DFT results

Formula & Symmetry & Functional & Mean electron effective mass [m_e] \\
\hline
CsNaS & R-3m & TASK & 0.44 \\
Ba₂Lu₂O₅ & Ima2 & r²SCAN & 0.53 \\